| Formula | Symmetry | System | Method | Remark | Result |
|---|---|---|---|---|---|
| orthorhombic SnGeO4 | Pmn21 | +2% axial strain along [100] at fixed cross-section | mBJ | - | hole effective mass (harmonic mean over directions) 1.888 mₑ |
| monoclinic Hf2SnPtS8 | P2/m | -0.8% uniaxial strain parallel to [100] | PBE+D3(BJ) | - | hole effective mass (harmonic mean over directions) 0.652 mₑ; strain energy 0.621 meV per atom; longitudinal stress in uniaxial tension (+) or compression (−) -1.127 GPa |
| orthorhombic GaAlSb2 | Pmn21 | - | PBE | - | hole effective mass (harmonic mean over directions) 0.077 mₑ |
| monoclinic Ga3AlN4 | C2/m | - | LDA | doubtful | hole effective mass (harmonic mean over directions) 0.770 mₑ |
| rhombohedral Ba3AsPO8 | R3m | +4.5% axial strain along [0001] at fixed cross-section | r²SCAN | - | hole effective mass (harmonic mean over directions) 3.059 mₑ; strain energy 11.37 meV per atom; longitudinal stress in uniaxial tension (+) or compression (−) 5.238 GPa |
| rhombohedral barium titanium oxide | - | +1.5% uniaxial strain parallel to [0001] | revPBE | - | hole effective mass (harmonic mean over directions) 1.209 mₑ |
| Sb2STe2 | - | ultrathin sheet | r²SCAN | doubtful | hole effective mass (harmonic mean over directions) 3.575 mₑ |
| rhombohedral BaSc2HfO6 | R32 | - | PBE | doubtful | hole effective mass (harmonic mean over directions) 0.991 mₑ |